Formula  Symmetry  Case  Theory  Remark  DOS near E$_F$ (about ±0.2 eV) [states/eV per atom]
tetragonal HfTaC$_2$(110)  P4/nmm  11.3 Å slab  r²SCAN  doubtful  0.256